DFT results

reaction Ru(CH3)Cp(CO)2* + O* → Ru(CH3)(CO)2* + cyclo[CH(O)CHCHCHCH]* on Ru(0001) by harmonic transition-state theory on rev-vdW-DF2 (remark: this method missed its lab check on barriers; only an estimate, as no saddle converged) => log₁₀(k_1/s⁻¹), forward step, per site with θ = 1 for each adsorbed reactant, T = 200 °C -5.7, log₁₀(k_1/s⁻¹), forward step, per site with θ = 1 for each adsorbed reactant, T = 300 °C -2.3, log₁₀(k_1/s⁻¹), forward step, per site with θ = 1 for each adsorbed reactant, T = 400 °C 0.1, common logarithm of the rate constant of the back reaction in s⁻¹ per site, at 300 °C and unit coverages 1.2
zincite (ZnO), substitutional Pb impurity at the Zn site by DD-RSH-CAM => emission FWHM at room temperature for hole capture in charge state +1 0.64 eV